Calculated properties

| formula | symmetry | case | method | remark | result |
|---|---|---|---|---|---|
| 2H-MoS2 | P63/mmc | vacancy of Mo, net spin 0 μB at charge 0 and 1 μB at charge -1 | HISS | the spin is unsure; may be a broken-symmetry spin state; such values missed their lab check | relaxation energy (charge 0, from the geometry of charge -1) 0.07 eV; Huang Rhys factor (charge 0, from the geometry of charge -1) 2.9; effective phonon energy (charge 0, along the 0/-1 configuration coordinate) 25 meV; relaxation energy (charge -1, from the geometry of charge 0) 0.07 eV; Huang Rhys factor (charge -1, from the geometry of charge 0) 2.7; effective phonon energy (charge -1, along the 0/-1 configuration coordinate) 25 meV |
| Al at the Σ7 (21-30)[0001] symmetric tilt grain boundary in hcp Ru | - | substituting for Ru 2.7 Å from the boundary plane, one solute atom per 0.61 nm² | r²SCAN | this method missed its lab check | segregation energy from a substitutional site in bulk Ru (negative if bound) -0.41 eV |
| Si | - | N interstitial defect (N_i), charge 0, 1 unpaired e⁻, defect conc. 1E20/cm³ | PBEsol (partly with r2SCAN force constants) + T-matrix and Boltzmann transport | the same calculation in r2SCAN missed its lab check; leaves out scattering by the defect's spin or reorientation; from a small supercell, whose images affect the defect strongly | lattice thermal conductivity at 200 K 115 W/(m K); lattice thermal conductivity at 400 K 56.5 W/(m K); lattice thermal conductivity at 600 K 38.5 W/(m K) |
| NH2N* → NH2* + N* on Rh(111) | - | - | optB88-vdW//rev-vdW-DF2 | the same calculation in rev-vdW-DF2 missed its lab check | activation barrier from the adsorbed reactant 0.77 eV |
| O dangling bond with two Hf back bonds close to the interface of amorphous HfO2 on monolayer WSe2 | - | distance from interface 2 into the amorphous HfO2: 1.4 Å | TASK | one site in one model; shallow levels aren't counted | stable charge across the gap of monolayer WSe2 -1 e |
| two-atom system of uncharged Zn and Sb in free space | - | in the lowest electronic state located | scalar-relativistic r2SCAN | - | energy of the next electron configuration found above the lowest (2.2 Å apart) 0.19 eV; energy of the next electron configuration found above the lowest (2.4 Å apart) 0.20 eV; energy of the next electron configuration found above the lowest (2.6 Å apart) 0.52 eV |
| SiCl4 on clean TiN(100) | - | molecularly adsorbed at 0.86 per nm² | r2SCAN+rVV10 | at best metastable, as a reacted form is lower in r2SCAN+rVV10 | deformation energy of the surface 0.89 eV; deformation energy of the adsorbate 4.00 eV; interaction energy of the deformed adsorbate and surface -7.06 eV; nonlocal dispersion term of the adsorption energy -0.63 eV; zero-point energy change on adsorption 0.02 eV; highest harmonic wavenumber of the adsorbate 806 cm-1 |
| polar o-phase (Pca21) HfO2 containing uncompensated O vacancies at a site concentration of 1.56% | - | (111) film, ε_biaxial = +2%, Hf32O63 per cell, monodomain, long axis ∥ x_1, P (vs. fluorite) along +x_3 | LDA | not checked against measurements | piezoelectric constant e33 -1.47 C/m²; piezoelectric constant e31 -1.72 C/m²; piezoelectric constant e32 -1.44 C/m²; piezoelectric constant e15 -0.27 C/m²; piezoelectric constant e24 0.73 C/m² |
| SiC | #186 | (0001) stacking fault (3,2), 4H stacking, Zhdanov indices ordered towards the Si-face side | LDA on r2SCAN geometries | not checked against measurements | fault energy 2.3 mJ/m² |
| V_O defect in amorphous Ga2O3 | - | Δμ = 0 relative to ½O2, E_F = CBM, sample 8 with 180 atoms | DD-PBE0 | a learned potential made the glass; not checked against measurements | formation energy at the most stable site (charge +2) 5.45 eV; formation energy at the most stable site (charge 0) 3.01 eV |
| PdHg | #198 | r²SCAN geometry | LAK + Boltzmann transport with a constant mean free path | the same calculation in r2SCAN missed its lab check | apparent carrier density from the size of the mean Hall coefficient at 295 K 3.51 ×10²² cm⁻³; Hall mobility at 295 K per nm of mean free path 1.33 cm²/(V s) |
| fluorinated silicate glass (SiOF) containing 7 at.% F (Si36F8O68 cell) | - | reaction Si-F + HCl → Si-Cl + HF of one molecule with one Si-F bond, at one 1.58 Å bond picked as typical, with the attacked Si bonded to F at 1.58, O at 1.60, O at 1.60 and O at 1.63 Å, and the leaving F to 1 Si, at the transition state | r2SCAN+rVV10 | the glass is a bond-switching model | imaginary wavenumber with the rest of the glass held still 443 cm-1; distance from the attacked Si to the leaving F 1.82 Å; distance from the attacked Si to the molecule's Cl 2.40 Å; distance from the molecule's Cl to the transferred H 1.50 Å; distance from the leaving F to the transferred H 1.21 Å |